Calculated properties

At the r²SCAN level, NaTeOF₅ (P1) shows a hole self-trapping energy of 1.45 eV and a depth of the self-trapped hole's level of 3.04 eV. According to r²SCAN, Ca₂BiTaO₆ (calcium bismuth tantalum oxide) (R3) has a hole self-trapping energy of 0.39 eV and a depth of the self-trapped hole's level of 1.26 eV. At the r2SCAN+rVV10 level, Ga₂S₃ (gallium sulfide) (Cmc2₁) shows a hole self-trapping energy of 0.10 eV and a depth of the self-trapped hole's level of 0.47 eV. According to r²SCAN, Na₂CdSiS₄ (I-42m) has a hole self-trapping energy of 0.04 eV and a depth of the self-trapped hole's level of 0.70 eV.